When C5Na2Zr6 in P-3m1, #164 is calculated with r2SCAN+rVV10 (remark: the magnetic order is undecided), the largest atom-resolved magnetic moment is 0.21 Bohr magnetons, the magnetization is 0.08 T and the unsigned degree of spin polarisation at E_F is 0.00 %.